{"formula": "LiFeSi₂O₆ pyroxene", "sg": "C2/c", "xc": "r²SCAN+U", "bulk modulus divided by modulus of rigidity": 1.82, "longitudinal speed of sound [km/s]": 7.82, "shear sound velocity [km/s]": 4.40, "mean sound velocity v_m [km/s]": 4.90, "T_Debye [K]": 666, "theoretical minimum κ_L [W/(m·K)]": 1.9}
{"formula": "LiAg₂Bi₃S₆ (lithium silver bismuth sulfide)", "sg": "C2/m", "xc": "DFT (r2SCAN)", "nearest-neighbour Li–S distance [angstrom]": 2.72, "nearest-neighbour Ag–S distance [angstrom]": 2.76, "nearest-neighbour Bi–S distance [angstrom]": 2.76}
{"formula": "CrSiTe₄", "sg": "C2/m", "xc": "r²SCAN+rVV10", "nearest-neighbour Cr–Te distance [angstrom]": 2.69, "nearest-neighbour Si–Te distance [angstrom]": 2.69}
{"formula": "AgZn₃Al₄ intermetallic", "sg": "C2/m", "xc": "DFT (r2SCAN)", "average Bader volume of Ag [Å³]": 18.4, "average Bader volume of Zn [Å³]": 15.9, "average Bader volume of Al [Å³]": 14.6}
{"formula": "MgInGa₆ intermetallic", "sg": "P4/mmm", "xc": "DFT (r2SCAN)", "In 5s PDOS per atom integrated over occupied states": 1.1, "barycentre of the filled part of the In 5s band referenced to the Fermi energy [eV]": -4.76, "In 5p PDOS per atom integrated over occupied states": 1.7, "barycentre of the filled part of the In 5p band referenced to the Fermi energy [eV]": -4.85, "Ga 4s PDOS per atom integrated over occupied states": 1.3, "barycentre of the filled part of the Ga 4s band referenced to the Fermi energy [eV]": -5.36}
{"formula": "Tl2EuP4O12", "sg": "I-4", "xc": "DFT (r2SCAN)", "ΔH_f [eV atom⁻¹]": -2.3}
{"formula": "CsAgPtBr6", "sg": "P312", "xc": "hybrid DFT (HSE06)", "computed direct band gap [eV]": 2.17, "computed band gap in the presence of spin-orbit coupling [eV]": 2.14, "computed direct gap E_g,dir with spin-orbit coupling included [eV]": 2.17}
{"formula": "Ca₂NiO₃Br", "sg": "P4/nmm", "xc": "r²SCAN+U+rVV10", "magnetization [T]": 0.11, "DOS spin polarization at E_F [%]": 100}
{"formula": "SrCo4Zn8", "sg": "I4/mmm", "xc": "DFT (r2SCAN)", "d_NN(Co–Co) [angstrom]": 2.44, "nearest-neighbour Co–Zn distance [angstrom]": 2.52, "d_NN(Zn–Zn) [angstrom]": 2.61, "nearest-neighbour Sr–Zn distance [angstrom]": 3.00}
{"formula": "Ra₄PbO₅ (radium lead oxide)", "sg": "I4", "xc": "DFT (r2SCAN)", "V_zz(Ra) [×10²¹ V/m²]": 13.7, "η_Q(Ra)": 0.88, "V_zz(Pb) [×10²¹ V/m²]": -57.5, "η_Q(Pb)": 0.00}
{"formula": "Mg3RuAg2In3", "sg": "P-62m", "xc": "DFT (r2SCAN)", "V/N [Å³ per atom]": 19}
{"formula": "Bi4Te5S", "sg": "Cm", "xc": "r²SCAN+rVV10", "stiffness matrix element C44 [GPa]": 27.9, "stiffness matrix element C55 [GPa]": 20.7, "stiffness matrix element C66 [GPa]": 17.0, "stiffness matrix element C15 [GPa]": -2.7, "stiffness matrix element C25 [GPa]": 9.5, "stiffness matrix element C35 [GPa]": -10.5}
{"formula": "CaMnAs₂O₇", "sg": "P2₁/c", "xc": "r²SCAN+U", "distance to the convex hull [meV/atom]": 6, "calculated density [g/cm³]": 3.89}
{"formula": "LaBO₃", "sg": "P-1", "xc": "r²SCAN shifted to the HSE06 gap", "direct optical absorption onset E_onset at 1 μm⁻¹ [eV]": 6.97, "computed excess of the optical onset over the energy gap [eV]": 0.14, "direct optical absorption onset E_onset at 10 μm⁻¹ [eV]": 7.17, "coefficient of direct absorption for 589 nm light [per μm]": 0.00, "ideal solar cell efficiency for a 0.5 μm thick absorber with direct absorption only [%]": 0.0}
{"formula": "Cu₁₅Al₄Sn intermetallic", "sg": "P4/mmm", "xc": "DFT (r2SCAN)", "V/N [Å³ per atom]": 12}
{"formula": "Zr₅Ti₇O₂₄ (zirconium titanium oxide)", "sg": "P2", "xc": "DFT (r2SCAN)", "Zr 4d PDOS per atom integrated over occupied states": 1.7, "barycentre of the filled part of the Zr 4d band referenced to the valence band edge E_v [eV]": -3.31, "Ti 3d PDOS per atom integrated over occupied states": 1.9, "barycentre of the filled part of the Ti 3d band referenced to the valence band edge E_v [eV]": -3.15, "O 2p PDOS per atom integrated over occupied states": 4.9, "barycentre of the filled part of the O 2p band referenced to the valence band edge E_v [eV]": -2.32}
{"formula": "IrCu₃ intermetallic", "sg": "P4/nmm", "xc": "DFT (r2SCAN)", "average Bader volume of Ir [Å³]": 14.9, "average Bader volume of Cu [Å³]": 11.4}
{"formula": "Fe₂MnSb (iron manganese antimonide)", "sg": "Fm-3m", "xc": "DFT (r2SCAN)", "iron 3d density of states at the Fermi energy per eV per iron atom": 0.96, "manganese 3d density of states at the Fermi energy per eV per manganese atom": 0.33, "antimony 5s density of states at the Fermi energy per eV per antimony atom": 0.011, "antimony 5p density of states at the Fermi energy per eV per antimony atom": 0.14}
{"formula": "C₁₀H₈N₈Pt", "sg": "C2/c", "xc": "r²SCAN+rVV10 shifted to the HSE06 gap", "refractive index extrapolated to infinite wavelength": 2.02, "electronic dielectric constant": 4.09, "589 nm refractive index": 2.15, "Δn (long-wavelength limit)": 0.598, "Δn at 589 nm": 0.738, "Abbe no.": 8.4}
{"formula": "MnNi3", "sg": "I4/mmm", "xc": "DFT (r2SCAN)", "nearest-neighbour Mn–Ni distance [angstrom]": 2.50, "d_NN(Ni–Ni) [angstrom]": 2.50}
{"formula": "Ba₆Ge₂O", "sg": "P2₁/c", "xc": "DFT (r2SCAN)", "distance to the convex hull [meV/atom]": 59, "energy of cohesion [eV atom⁻¹]": 3.53, "calculated density [g/cm³]": 4.80}
{"formula": "C₂₄H₂₃NO₅S", "sg": "P1", "xc": "r²SCAN+rVV10", "distance to the convex hull [meV/atom]": 184, "energy of cohesion [eV atom⁻¹]": 5.04, "calculated density [g/cm³]": 1.43}
{"formula": "cubic KMnCl₃", "xc": "hybrid DFT (HSE06)", "computed energy gap [eV]": 5.4}
{"formula": "RbLi2SnF8", "sg": "P-1", "xc": "DFT (r2SCAN)", "effective density of states at the valence band edge at room temperature [cm⁻³]": 8.5e+20, "ΔE to next VB (same spin) [eV]": 0.16, "energy distance to the opposite-spin VBM [eV]": 0.40}